Calculated properties

[GGA-PBE] CdMgSSe (R3m), neutral H_i, 28 atoms per supercell, pure elements as reference: E_form = 1.83 eV
[PBE+D3(BJ)] monoclinic bismuth antimonate, neutral Sb_Bi, 36 atoms per supercell, pure elements as reference (remark: doubtful: it includes the strain energy of another functional's geometry): E_form = 0.15 eV
[GGA-PBE] GeSi7 (C2/m), neutral Li_i, in the silicon-rich limit, using a cell of 32 atoms: E_form = 0.32 eV
[GGA-PBE] AlBN2 (P3m1), neutral V_Al, biaxially strained by -1% in the (0001) plane, supercell of 36 atoms, pure-element chemical potentials (remark: doubtful: it includes the strain energy of another functional's geometry): E_form = 7.02 eV
[GGA-PBE] WMoSeTe3 (P3m1), neutral W_Mo, 24 atoms per supercell, pure elements as reference (remark: doubtful: it includes the strain energy of another functional's geometry): E_form = 0.50 eV
[GGA-PBE] Si3GeO8 (C2), neutral Ge-on-Si antisite (site 2 of 2), 24-atom cell, from the pure elements (remark: doubtful): E_form = 3.53 eV
[GGA-PBEsol] Zn4GeSiO8 (I-4), neutral V_O (next to 1 Si), 28 atoms per supercell, pure elements as reference: E_form = 4.95 eV
[MACE-MPA-0 (machine-learned potential)] Cu2ZnSnS2Se2 (Fmm2), neutral S_i, 32 atoms per supercell, pure elements as reference: E_form = 1.64 eV
[PBE+D3(BJ)] BiSb5Se3Te6 (Cm), neutral Cu_i, 45 atoms per supercell, pure elements as reference (remark: doubtful): E_form = 1.02 eV
[GGA-PBE] Ba2PbTiO6 (P4mm), neutral V_O (6-fold site), 40 atoms per supercell, pure elements as reference: E_form = 1.79 eV
[GGA-PBEsol] MoWSi4 (Cmmm), neutral V_Si (next to 3 Mo, 5 Si and 2 W), 36 atoms per supercell, pure elements as reference: E_form = 3.13 eV
[LDA] LiFeP (P4/nmm), neutral V_Fe, 24 atoms per supercell, pure elements as reference: E_form = 1.89 eV
[r2SCAN+rVV10+SOC] Zr3C2 (R-3c), neutral C_i, in the carbon-rich limit, using a cell of 30 atoms (remark: doubtful: it includes the strain energy of another functional's geometry): E_form = -1.88 eV
[GGA-PBE] Hf3ZrO8 (Pmm2), neutral V_Hf (site 1 of 2), 24 atoms per supercell, pure elements as reference: E_form = 15.86 eV
[GGA-PBE] HfZrCN (P4/mmm), neutral H_i, 32 atoms per supercell, pure elements as reference: E_form = 1.49 eV
[r²SCAN] δ-tungsten mononitride (P-6m2), neutral V_W, in the tungsten-rich limit, using a cell of 36 atoms: E_form = -3.39 eV
[PET-OMat-S (machine-learned potential)] SnReS4 (P-6m2), neutral V_Sn, 24 atoms per supercell, pure elements as reference (remark: doubtful: it includes the strain energy of another functional's geometry): E_form = 2.95 eV
[PBE+D3(BJ)] In2GaAlO6 (R3), neutral Ga_In (site 1 of 2), 40 atoms per supercell, pure elements as reference (remark: doubtful: it includes the strain energy of another functional's geometry): E_form = -0.62 eV
[PET-OMat-S (machine-learned potential)] Hf2Ti2C3N (R3m), neutral C-on-N antisite, 32-atom cell, from the pure elements: E_form = 1.89 eV
[MACE-MPA-0 (machine-learned potential)] GaAl5Sb6 (Cm), neutral V_Sb (site 2 of 6), 36 atoms per supercell, pure elements as reference: E_form = 3.05 eV
[r²SCAN] hcp copper (P6_3/mmc), neutral V_Cu, 36 atoms per supercell, pure elements as reference (remark: doubtful): E_form = 1.05 eV [lab value: Cu (fcc, Fm-3m): vacancy formation energy = 1.27 eV (quenching)]
[MACE-MPA-0 (machine-learned potential)] InGaAs2 (P3m1), neutral V_In (site 3 of 3), 36 atoms per supercell, pure elements as reference: E_form = 2.35 eV
[r2SCAN+D3(BJ)] Nb2S3Se (P3m1), neutral S vacancy (site 4 of 6), 36-atom cell, from the pure elements: E_form = 2.46 eV
[LDA] GeSi2C3 (Cm), neutral V_Si (site 3 of 4), 36 atoms per supercell, pure elements as reference (remark: doubtful: it includes the strain energy of another functional's geometry): E_form = 1.76 eV